First-principles data

Q: What does DFT-LDA give for BaMoSe4 (space group #88) (remark: doubtful: it includes the strain energy of another functional's geometry)?
A: The E_f is -0.73 eV/atom.

Q: What does r2SCAN meta-GGA give for AlAu2Mg (space group #225)?
A: The E_f is -0.50 eV/atom.

Task: estimate the MACE-MPA-0 (machine-learned potential) result for Al4Hf4Ir4Mn2NiPt (space group #121).
Answer: E_f -0.78 eV/atom

Q: What does DFT-LDA give for GeTaV (space group #189) (remark: doubtful: it includes the strain energy of another functional's geometry)?
A: The E_f is -0.36 eV/atom.

Q: What does DFT-LDA give for Ag2RbSe2Tl (space group #164)?
A: The E_f is -0.43 eV/atom.

Q: What does PET-OMat-S (machine-learned potential) give for IrAu3 (space group Pm-3m)?
A: The E_f is 0.33 eV/atom.

Q: What does PET-OMat-S (machine-learned potential) give for CoRh4Ti5 (space group #123)?
A: The E_f is -0.67 eV/atom.

Q: What does N12 give for Co2Fe3Mn2 (space group #8) (remark: doubtful: it includes the strain energy of another functional's geometry)?
A: The E_f is 0.08 eV/atom.

Task: estimate the r2SCAN meta-GGA result for V2Rh3Pt (space group Cmmm).
Answer: E_f -0.45 eV/atom

Q: What does MACE-MPA-0 (machine-learned potential) give for Cd3Hg3SSe5 (space group #8)?
A: The E_f is -0.42 eV/atom.

Task: estimate the PET-OMat-S (machine-learned potential) result for BiBr2Pb4Sb (space group #10).
Answer: E_f -0.37 eV/atom

Task: estimate the r2SCAN meta-GGA result for Ge4Si7Sn (space group #156).
Answer: E_f 0.06 eV/atom

Task: estimate the r2SCAN meta-GGA result for IrAg2CuAl4 (space group P3m1).
Answer: E_f -0.30 eV/atom

Q: What does r2SCAN meta-GGA give for Bi2GaLaO6 (space group #146)?
A: The E_f is -2.01 eV/atom.

Task: estimate the BEEF-vdW result for AlAu10InMn2 (space group #139) (FM state) (remark: doubtful: it relaxed to a cell whose proportions differ from the given one's by over 8%).
Answer: E_f -0.07 eV/atom

Q: What does r2SCAN meta-GGA give for In3Ga4Sb3As4 (space group R3m)?
A: The E_f is -0.30 eV/atom.